Computed values

## product complex for the gas-phase ligand-exchange reaction CoCl2 + Al(C2H5)3 → Co(C2H5)Cl + Al(C2H5)2Cl, multiplicity = 4
ωB97M-V//ωB97X-D3(BJ) results
remark: not checked against measurements
H_rel (298 K, separated reactants as zero): -161.3 kJ mol⁻¹

## intermediate of the gas-phase ligand exchange Sc(Me-amd)Cp2 + AlH3 → ScHCp2 + AlH2(Me-amd), singlet, with both the old and the new bonds; Me-amd: N,N'-dimethylacetamidinate
PW6B95-D3(BJ)//ωB97X-D3(BJ) results
remark: not checked against measurements
H_rel (298 K, separated reactants as zero): -159.2 kJ mol⁻¹

## product complex of the gas-phase protolysis Ta(N(CH3)2)5 + CH3OH → Ta(N(CH3)2)4(CH3O) + HN(CH3)2, S = 0
ωB97M-V//ωB97X-D3(BJ) results
remark: not checked against measurements
H_rel (298 K, separated reactants as zero): -120.5 kJ mol⁻¹

## entrance-channel complex of the gas-phase WH3Cl3 + BH3 → WH4Cl2 + BH2Cl exchange reaction, S = 0
r2SCAN-D4//ωB97X-D3(BJ) results
remark: not checked against measurements
H_rel (298 K, separated reactants as zero): -87.8 kJ mol⁻¹

## encounter complex of Mo(CH2CHCHCH2)2 and SiH2Cl2 en route to the oxidative-addition product Mo(CH2CHCHCH2)2(SiH2Cl)Cl in the gas phase, triplet electronic state
ωB97M-V//ωB97X-D3(BJ) results
remark: not checked against measurements
H_rel (298 K, separated reactants as zero): -32.1 kJ mol⁻¹

## the reactant complex of the gas-phase protolysis Ta(CH3)2Cl2I + HI → Ta(CH3)Cl2I2 + CH4, singlet
PBE0-D3(BJ)//ωB97X-D3(BJ) results
remark: not checked against measurements
H_rel (298 K, separated reactants as zero): -11.6 kJ mol⁻¹

## pre-reaction adduct of Pt(CH3)2(CO) and N2O on the gas-phase oxygen-transfer pathway to PtO(CH3)2(CO) + N2, S = 0
ωB97M-V//ωB97X-D3(BJ) results
remark: not checked against measurements
H_rel (298 K, separated reactants as zero): -32.1 kJ mol⁻¹

## product complex of the gas-phase protolysis Ir(hfac)(CO)2 + HCl → IrCl(CO)2 + Hhfac, singlet; Hhfac: hexafluoroacetylacetone (enol), hfac: hexafluoroacetylacetonate
ωB97M-V//ωB97X-D3(BJ) results
remark: not checked against measurements
H_rel (298 K, separated reactants as zero): -4.6 kJ mol⁻¹

## intermediate of the gas-phase ligand exchange Co(Me-amd)2 + Al(CH3)3 → Co(Me-amd)(CH3) + Al(Me-amd)(CH3)2, quartet, with both the old and the new bonds; Me-amd: N,N'-dimethylacetamidinate
PBE0-D3(BJ)//ωB97X-D3(BJ) results
remark: not checked against measurements
H_rel (298 K, separated reactants as zero): -145.2 kJ mol⁻¹

## product complex for the gas-phase ligand-exchange reaction Ta(CH3)3I2 + Al(CH3)3 → Ta(CH3)4I + Al(CH3)2I, S = 0
PW6B95-D3(BJ)//ωB97X-D3(BJ) results
remark: not checked against measurements
H_rel (298 K, separated reactants as zero): -68.4 kJ mol⁻¹

## the reactant complex of the gas-phase protolysis MoOF4 + H2O2 → MoO(OOH)F3 + HF, singlet
PW6B95-D3(BJ)//ωB97X-D3(BJ) results
remark: not checked against measurements
H_rel (298 K, separated reactants as zero): -55.4 kJ mol⁻¹

## post-reaction adduct of Cu(acetylacetonate)2 + BCl3 → Cu(acetylacetonate)Cl + BCl2OC(CH3)(CHC(CH3)(O)) in the gas phase, doublet; acac: acetylacetonate
PBE0-D3(BJ)//ωB97X-D3(BJ) results
remark: not checked against measurements
H_rel (298 K, separated reactants as zero): -133.1 kJ mol⁻¹

## pre-reactive complex for the protonolysis reaction Ga(CH3O)F2 + CH3OH → Ga(CH3O)2F + HF in the gas phase, S = 0
r2SCAN-D4//ωB97X-D3(BJ) results
remark: not checked against measurements
H_rel (298 K, separated reactants as zero): -106.0 kJ mol⁻¹

## the reactant complex of the gas-phase protolysis Ta(OH)2Br3 + H2O → Ta(OH)3Br2 + HBr, singlet
PBE0-D3(BJ)//ωB97X-D3(BJ) results
remark: not checked against measurements
H_rel (298 K, separated reactants as zero): -66.7 kJ mol⁻¹

## reactant complex of the gas-phase abstraction Cu(acac)2 + Cl → Cu(CH3C(O)CHC(CH2)O)(acac) + HCl, triplet; acac: acetylacetonate
r2SCAN-D4//ωB97X-D3(BJ) results
remark: not checked against measurements
H_rel (298 K, separated reactants as zero): -106.2 kJ mol⁻¹

## reactant complex of the gas-phase abstraction Mo(PhEt)2 + CH3 → Mo(cyclo[C(CHCH3)CHCHCHCHCH])(PhEt) + CH4, doublet; PhEt: ethylbenzene
PW6B95-D3(BJ)//ωB97X-D3(BJ) results
remark: not checked against measurements
H_rel (298 K, separated reactants as zero): -6.4 kJ mol⁻¹

## intermediate in the gas-phase formation of MoH(CH2CHCH2)3 and AlH2(CH2CHCH2) from Mo(CH2CHCH2)4 and AlH3 via ligand exchange, 2S+1 = 1, both reactant-side and product-side bonds present
PBE0-D3(BJ)//ωB97X-D3(BJ) results
remark: not checked against measurements
H_rel (298 K, separated reactants as zero): -80.7 kJ mol⁻¹

## intermediate of the gas-phase ligand exchange Sc(acac)3 + BH3 → ScH(acac)2 + BH2OC(CH3)(CHC(CH3)(O)), singlet, with both the old and the new bonds; acac: acetylacetonate
r2SCAN-D4//ωB97X-D3(BJ) results
remark: not checked against measurements
H_rel (298 K, separated reactants as zero): -96.4 kJ mol⁻¹

## product complex of the gas-phase reaction HfCp2Cl2 + Si(OSiH3)3 → HfCp2Cl + SiCl(OSiH3)3, doublet; second reactant: a molecular model of an E′ centre, which is a threefold Si with an unpaired electron; surface modeled: silica
r2SCAN-D4//ωB97X-D3(BJ) results
remark: not checked against measurements; strong spin-orbit coupling is left out
H_rel (298 K, separated reactants as zero): -63.4 kJ mol⁻¹

## pre-reactive complex for the protonolysis reaction Ni(OH)Cl + H2O → Ni(OH)2 + HCl in the gas phase, triplet electronic state
PBE0-D3(BJ)//ωB97X-D3(BJ) results
remark: not checked against measurements
H_rel (298 K, separated reactants as zero): -71.5 kJ mol⁻¹

## reactant complex of the gas-phase ligand exchange Ti(N(CH3)2)2Cl2 + Zn(C2H5)2 → Ti(N(CH3)2)2(C2H5)Cl + Zn(C2H5)Cl, S = 0
PW6B95-D3(BJ)//ωB97X-D3(BJ) results
remark: not checked against measurements
H_rel (298 K, separated reactants as zero): -34.8 kJ mol⁻¹

## the reactant complex of the gas-phase protolysis RhCl3F3 + HCl → RhCl4F2 + HF, quartet
PW6B95-D3(BJ)//ωB97X-D3(BJ) results
remark: not checked against measurements; a ground state's spin is unsure; a species has a lower, rearranged form
H_rel (298 K, separated reactants as zero): -66.6 kJ mol⁻¹

## encounter complex of CuI and CH3OH en route to the oxidative-addition product CuH(CH3O)I in the gas phase, S = 0
PW6B95-D3(BJ)//ωB97X-D3(BJ) results
remark: not checked against measurements
H_rel (298 K, separated reactants as zero): -99.5 kJ mol⁻¹

## an intermediate of the gas-phase ligand exchange RuF5 + SiH2I2 → RuF4I + SiH2FI, quartet, whose only reacting bonds are the old Ru-F and the new Si-F
ωB97M-V//ωB97X-D3(BJ) results
remark: not checked against measurements
H_rel (298 K, separated reactants as zero): -119.9 kJ mol⁻¹

## pre-reaction adduct of IrCl(CO)2 and N2O on the gas-phase oxygen-transfer pathway to IrOCl(CO)2 + N2, S = 0
ωB97M-V//ωB97X-D3(BJ) results
remark: not checked against measurements; strong spin-orbit coupling is left out
H_rel (298 K, separated reactants as zero): -55.4 kJ mol⁻¹

## the product complex of the gas-phase ligand exchange NiCl2 + In(CH3)3 → Ni(CH3)Cl + In(CH3)2Cl, triplet
PBE0-D3(BJ)//ωB97X-D3(BJ) results
remark: not checked against measurements
H_rel (298 K, separated reactants as zero): -153.3 kJ mol⁻¹

## pre-reactive complex for the protonolysis reaction Ta(CH3)3Cl2 + HBr → Ta(CH3)3BrCl + HCl in the gas phase, S = 0
ωB97M-V//ωB97X-D3(BJ) results
remark: not checked against measurements
H_rel (298 K, separated reactants as zero): -10.7 kJ mol⁻¹

## product complex for the gas-phase ligand-exchange reaction TaH3(CH3O)2 + AlH3 → TaH4(CH3O) + AlH2(CH3O), S = 0
PW6B95-D3(BJ)//ωB97X-D3(BJ) results
remark: not checked against measurements
H_rel (298 K, separated reactants as zero): -146.6 kJ mol⁻¹

## product complex for the gas-phase ligand-exchange reaction RuHCl3 + BH3 → RuH2Cl2 + BH2Cl, S = 0
ωB97M-V//ωB97X-D3(BJ) results
remark: not checked against measurements; a ground state's spin is unsure
H_rel (298 K, separated reactants as zero): -144.1 kJ mol⁻¹

## the reactant complex of the gas-phase protolysis Ta(OH)3Cl2 + H2O → Ta(OH)4Cl + HCl, singlet
ωB97M-V//ωB97X-D3(BJ) results
remark: not checked against measurements
H_rel (298 K, separated reactants as zero): -63.6 kJ mol⁻¹

## oxidative-addition intermediate in the homogeneous gas reaction between CoCl2 and N2H4 that produces Co(NH2)2Cl2, quartet, with both the old and the new bonds
ωB97M-V//ωB97X-D3(BJ) results
remark: not checked against measurements
H_rel (298 K, separated reactants as zero): -116.2 kJ mol⁻¹

## pre-reactive complex for the protonolysis reaction W(OH)3Cl3 + H2O → W(OH)4Cl2 + HCl in the gas phase, S = 0
r2SCAN-D4//ωB97X-D3(BJ) results
remark: not checked against measurements
H_rel (298 K, separated reactants as zero): -54.6 kJ mol⁻¹